La<sub>2</sub>PdCu<sub>4</sub>Ga<sub>3</sub> (P-4m2, #115)
functional: DFT (r2SCAN)
Pd quadrupolar coupling constant C<sub>Q</sub> (absolute value): 114 MHz
highest zero-field quadrupole resonance frequency of the Pd nuclei: 34.3 MHz